First-principles data

K$_2$ZnSi$_4$ (P$\bar{4}$m2, no. 115), (100) face by r2SCAN -> ionisation energy 2.84 eV
Y$_2$W$_3$O$_{12}$ (P2$_1$3, no. 198), (201) face by r2SCAN -> ionisation energy 7.65 eV
HgAsO3I (P-1), (001) surface by r2SCAN+rVV10 -> ionisation energy 6.85 eV
Ba$_3$GeO (Pnma, no. 62), (100) face by r2SCAN -> ionisation energy 1.70 eV
Y2AlThN4H(112) surface (No. 140) by r2SCAN -> ionisation energy 4.38 eV
ZrNF (R$\bar{3}$m, no. 166), (0001) face by r2SCAN+rVV10 -> ionisation energy 6.17 eV
BeSiAs$_2$ (Pna2$_1$, no. 33), (120) face by r2SCAN -> ionisation energy 5.19 eV
Tl$_4$Hf$_3$O$_{12}$ (P$\bar{1}$, no. 2), (111) face by r2SCAN -> ionisation energy 6.88 eV